Computed values

When a Si-for-Sn substitution (Si_Sn) in Fe3Sn [#194] (1 in 6) is calculated with HSE06 (remark: doubtful: the cells may differ in a second way, such as a distortion that only some of them made, so their differences needn't come from the stated change), the net spin moment of the cell is 53.04 μB and the largest spin moment on one atom is 3.147 μB.
When a Sn-for-Bi substitution (Sn_Bi) in BiTlF6 [#148] (1 in 4) is calculated with r²SCAN, the net spin moment of the cell is 1 μB and the largest spin moment on one atom is 0.134 μB.